DFT results

| crystal | system | method | remark | result |
|---|---|---|---|---|
| RuCp2 adsorbed on GaN(0001), with three F for every four top Ga atoms | adsorbed without dissociation, 0.95/nm² | r²SCAN+rVV10 | the slab has an unscreened polarization field; a bond of the surface opens | net Bader charge on the adsorbate 0.45 e; vacuum level shift on adsorption -1.47 eV |
| MgCp2 adsorbed on fluorinated bixbyite Y2O3(111), with 3.1 bridging F per nm² | adsorbed without dissociation, 0.52/nm² | r²SCAN+rVV10 | partly dissociated, with a bond stretched by over 18% | net Bader charge on the adsorbate 0.15 e; vacuum level shift on adsorption 0.50 eV |
| AlH<sub>2</sub>(N(CH<sub>3</sub>)<sub>3</sub>) on NiAl(100) terminated by aluminum | - | rev-vdW-DF2 | - | net Bader charge on the adsorbate -0.72 e; work function change on adsorption (one adsorbate per 1.0 nm²) -1.57 eV; highest harmonic wavenumber of the adsorbate 3043 cm-1 |
| SiH3(NMe2) adsorbed on fluorinated hexagonal La2O3(0001), with 15.0 F per nm² | adsorbed without dissociation, 0.83/nm² | r²SCAN+rVV10 | one of several forms of this termination; the surface is metastable, as it has a lower form | net Bader charge on the adsorbate 0.09 e; vacuum level shift on adsorption -0.62 eV |
| SiIN(C(CH<sub>3</sub>)(NCH<sub>3</sub>))(CH<sub>3</sub>)* on CoSi<sub>2</sub>(110) (Co/Si termination) | - | rev-vdW-DF2 | - | net Bader charge on the adsorbate -1.03 e; work function change on adsorption (one adsorbate per 1.21 nm²) -0.58 eV; highest harmonic wavenumber of the adsorbate 3029 cm-1 |
| AlH(N(CH<sub>3</sub>)<sub>3</sub>) on RuAl(110), mixed Al/Ru termination | - | rev-vdW-DF2 | - | net Bader charge on the adsorbate 1.19 e; work function change on adsorption (one adsorbate per 1.01 nm²) -2.16 eV; highest harmonic wavenumber of the adsorbate 3044 cm-1 |
| AsH<sub>3</sub> on the wurtzite ZnO (10-10) surface, bare | adsorbed without dissociation, 0.75/nm² | r²SCAN+rVV10 | - | net Bader charge on the adsorbate 0.18 e; vacuum level shift on adsorption -0.56 eV |
| cyclo[CCCHCHCHCH] adsorbed on Rh(100) | - | rev-vdW-DF2 | - | net Bader charge on the adsorbate -0.36 e; work function change on adsorption (one adsorbate per 1.16 nm²) -0.56 eV; highest harmonic wavenumber of the adsorbate 3093 cm-1 |
| adsorbed HCO on Mo(110) with preadsorbed (CH<sub>3</sub>)<sub>3</sub>CN at 2.9 per nm² | 1.75 nm² of surface per periodic cell | rev-vdW-DF2 | - | net Bader charge on the adsorbate -1.19 e; work function change on adsorption 0.08 eV; highest harmonic wavenumber of the adsorbate 2937 cm-1 |
| Hf(CpH)(NH2) adsorbed on Hf/N-terminated HfN(100) | - | rev-vdW-DF2 | - | net Bader charge on the adsorbate -0.39 e; work function change on adsorption (one adsorbate per 1.03 nm²) 0.46 eV; highest harmonic wavenumber of the adsorbate 3403 cm-1 |
| adsorption of BF<sub>3</sub> on fluorinated anatase TiO<sub>2</sub>(101) bearing 5.2 terminal and 5.2 bridging F per nm² | adsorbed without dissociation, 0.86/nm² | r²SCAN+rVV10 | - | net Bader charge on the adsorbate 0.00 e; vacuum level shift on adsorption 0.04 eV |
| SiH3(NMe2) adsorbed on bare tetragonal SrTiO3(001), SrO-ended | coverage 0.83 per nm², intact | r²SCAN+rVV10 | the real surface's reconstruction is left out | net Bader charge on the adsorbate -0.02 e; vacuum level shift on adsorption 0.91 eV |